Calculated properties

formula & symmetry & method & remark & magnetic moment per atom [μB per atom] \\
\hline
Tm$_{2}$NiSiO$_{6}$ & P2$_{1}$/c & GGA-PBE & 4f moments left out & 0.20 \\
MnV$_{2}$O$_{5}$ & C2/c & PBE+U & - & 0.88 \\